{"compound": "Sr₃Ca₃CuNi₄O₁₅", "space_group": "P1, #1", "method": "r2SCAN", "bulk modulus [GPa]": 112}
{"compound": "Nb₉Ir₂₆Zn₉", "space_group": "C2/m, #12", "method": "r2SCAN", "bulk modulus [GPa]": 263}
{"compound": "Ta₂WCu", "space_group": "P4/nmm, #129", "method": "r2SCAN", "bulk modulus [GPa]": 222}
{"compound": "NaBa₄B₃N₆", "space_group": "Im-3m, #229", "method": "r2SCAN+rVV10", "bulk modulus [GPa]": 71}
{"compound": "Cu₂SiSe₃", "space_group": "Imm2, #44", "method": "r2SCAN", "bulk modulus [GPa]": 72}
{"compound": "CsCl-type LaZn", "space_group": "Pm-3m, #221", "method": "r2SCAN", "bulk modulus [GPa]": 50}
{"compound": "Bi₃SeS₃", "space_group": "P2₁/m, #11", "method": "r2SCAN+rVV10", "bulk modulus [GPa]": 44}
{"compound": "WPt₂", "space_group": "P6₃/mmc, #194", "method": "r2SCAN", "bulk modulus [GPa]": 271}
{"compound": "HfBe₄C₃", "space_group": "R-3m, #166", "method": "r2SCAN", "bulk modulus [GPa]": 217}
{"compound": "Ta₇Rh₂₃Pt₁₀", "space_group": "P-6m2, #187", "method": "PBEsol", "bulk modulus [GPa]": 290}
{"compound": "Mg₅In₂", "space_group": "Ibam, #72", "method": "r2SCAN+rVV10", "bulk modulus [GPa]": 46}
{"compound": "Li₂Zr₃N₄", "space_group": "R3m, #160", "method": "r2SCAN", "bulk modulus [GPa]": 141}